First-principles data

Q: What does r2SCAN+U+rVV10 give for VO(HPO4)·2H2O (space group P21/c)?
A: The hole density of states mass is 19 m_e, the effective density of valence states at 300 K is 2.1e+21 per cm³ and the distance to the next valence band of its spin is 0.00 eV.

Task: estimate the r2SCAN+rVV10 result for RbMo2O2F9 (space group P2/c).
Answer: hole density of states mass 22 m_e, effective density of valence states at 300 K 2.5e+21 per cm³ and distance to the next valence band 0.00 eV

Task: estimate the r2SCAN+rVV10 result for MoO2ICl (space group Cc).
Answer: hole density of states mass 6.8 m_e, effective density of valence states at 300 K 4.4e+20 per cm³ and distance to the next valence band 0.01 eV

Q: What does r2SCAN+rVV10 give for Hg3RbCl7 (space group C2/m)?
A: The hole density of states mass is 5.2 m_e, the effective density of valence states at 300 K is 3e+20 per cm³ and the distance to the next valence band is 0.08 eV.

Task: estimate the r2SCAN+rVV10 result for ThS2Br2 (space group P-1).
Answer: hole density of states mass 5.0 m_e, effective density of valence states at 300 K 2.8e+20 per cm³ and distance to the next valence band 0.43 eV

Q: What does r2SCAN+rVV10 give for InBr3 (space group C2/m)?
A: The hole density of states mass is 2.5 m_e, the effective density of valence states at 300 K is 1e+20 per cm³ and the distance to the next valence band is 0.04 eV.

Task: estimate the r2SCAN+rVV10 result for AuSnF6 (space group P-1).
Answer: hole density of states mass 12 m_e, effective density of valence states at 300 K 1.1e+21 per cm³ and distance to the next valence band of its spin 0.26 eV

Q: What does r2SCAN+rVV10 give for BiTbBr6 (space group C2)?
A: The hole density of states mass is 4.8 m_e, the effective density of valence states at 300 K is 2.6e+20 per cm³ and the distance to the next valence band is 0.19 eV.

Q: What does r2SCAN+rVV10 give for RhGeS3 (space group C2/m)?
A: The hole density of states mass is 0.71 m_e, the effective density of valence states at 300 K is 1.5e+19 per cm³ and the distance to the next valence band is 0.65 eV.

Task: estimate the r2SCAN+rVV10 result for Sn2CdS3 (space group Imm2).
Answer: hole density of states mass 1.2 m_e, effective density of valence states at 300 K 3.3e+19 per cm³ and distance to the next valence band 0.00 eV

Task: estimate the r2SCAN+rVV10 result for HgAs2S4 (space group C2/m).
Answer: hole density of states mass 2.2 m_e, effective density of valence states at 300 K 8e+19 per cm³ and distance to the next valence band 0.05 eV

Q: What does r2SCAN+rVV10 give for IrBiBr6 (space group C2)?
A: The hole density of states mass is 3.5 m_e, the effective density of valence states at 300 K is 1.7e+20 per cm³ and the distance to the next valence band is 0.34 eV.

Task: estimate the r2SCAN+rVV10 result for ThK2Br8 (space group C2/m).
Answer: hole density of states mass 3.0 m_e, effective density of valence states at 300 K 1.3e+20 per cm³ and distance to the next valence band 0.44 eV

Task: estimate the r2SCAN+rVV10 result for Hf3TeCl7 (space group Cm).
Answer: hole density of states mass 7.2 m_e, effective density of valence states at 300 K 4.8e+20 per cm³ and distance to the next valence band of its spin 0.03 eV

Task: estimate the r2SCAN+rVV10 result for MgV2O2F8 (space group C2/m).
Answer: hole density of states mass 18 m_e, effective density of valence states at 300 K 1.9e+21 per cm³ and distance to the next valence band 0.00 eV

Q: What does r2SCAN+rVV10 give for AsSeBr (space group P21/m)?
A: The hole density of states mass is 2.6 m_e, the effective density of valence states at 300 K is 1e+20 per cm³ and the distance to the next valence band is 0.58 eV.